Computed values

We ran HISS on an O vacancy with 2 N in place of 2 O beside it near the interface of amorphous Al2O3 on bixbyite In2O3(001) (0.0 Å away from interface 1, within the bixbyite In2O3) (remark: one site in one model; a metastable level in HSE06; involves a charge at which two N have bonded as N2 or its anion; includes a wider rearrangement of the stack; the same calculation in HSE06 missed its lab check) and found that its transition level above valence band of bixbyite In2O3 (+6/+5) is 2.05 eV and its transition level above valence band of bixbyite In2O3 (+5/+4) is 1.31 eV.